[hybrid DFT (HSE06)] monoclinic hafnium dioxide, interstitial Mo, total magnetic moment 0 μB for q = +6 and 1 μB for q = +5 (remark: an unsure charge correction; the host also self-traps holes; such energies were too low in their lab check): vertical photoionization energy (hole release from charge +6) = 1.23 eV